Computed values

- orthorhombic MnNiGe: r2SCAN meta-GGA Drude plasma energy ħΩ_p 3.24 eV, Fermi-surface rms average of v_F 3.40 ×10⁵ m/s, λ × ρ_0 19.4 ×10⁻¹⁶ Ω m², plasma frequency along the direction where it is lowest 3.17 eV, ω_p,max 3.33 eV, ρλ along the most favorable axis 17.2 ×10⁻¹⁶ Ω m²